Co(acac)3 adsorbed on Si-terminated CoSi2(111) precovered with 5.4 Cl per nm² (1.49 nm² cell, acac: acetylacetonate) was studied in rev-vdW-DF2, where its net Bader charge on the adsorbate equals -0.97 e, its work function change on adsorption equals -1.16 eV and its highest harmonic wavenumber of the adsorbate equals 3120 cm-1.
Rh(CH2CHCH2)(CO)2 adsorbed on the Rh(211) surface precovered with 11.2 × 10^14 H atoms/cm² (cell cross-section 1.07 nm^2) was studied in rev-vdW-DF2, where its net Bader charge on the adsorbate equals -0.24 e, its work function change on adsorption equals -0.43 eV and its highest harmonic wavenumber of the adsorbate equals 3135 cm-1.
Within rev-vdW-DF2, CH3CHOH on acac-precovered Ru(0001) (2.5 acac/nm²) (1.59 nm² cell, acac: acetylacetonate) is found to have a net Bader charge on the adsorbate of -0.24 e, a work function change on adsorption of -0.24 eV and a highest harmonic wavenumber of the adsorbate of 3018 cm-1.
Within rev-vdW-DF2, SiHCl2 adsorbed on Br-precovered (7.4 nm⁻²) Si-terminated Mo3Si(110) (cell cross-section 1.35 nm^2) (remark: an adsorbed state may be short-lived) is found to have a net Bader charge on the adsorbate of -0.28 e, a work function change on adsorption of 0.32 eV and a highest harmonic wavenumber of the adsorbate of 2173 cm-1.